First-principles data

DFT-HSE06 predicts that H_i near SiO<sub>2</sub> on polar-face 4H-SiC (model 3) (2.3 Å into the 4H-SiC from interface 2, the C face, (000-1), of 4H-SiC against SiO2, bonded to 1 C at charge +1, bonded to 3 Si at charge -1) (remark: one site in one model; a metastable level; its depth differs with its charge; this method missed its lab check) has a defect level (0/-1) above E<sub>V</sub> of 4H-SiC of 1.47 eV, a 0/-1 ionization level below the CBM of 4H-SiC of 1.66 eV, a thermodynamic charge-state transition energy (0/-1) measured from the valence band top of amorphous SiO<sub>2</sub> of 4.14 eV and a depth of the (0/-1) defect level below the conduction band edge of amorphous SiO<sub>2</sub> of 3.33 eV.